DFT results

## MgTa2O6 (magnesium tantalate) (space group P42/mnm)
r²SCAN results
magnetic moment: 0.00 μB/atom

## ZnIn2SiP4 (space group I-4)
r²SCAN+rVV10 results
magnetic moment: 0.00 μB/atom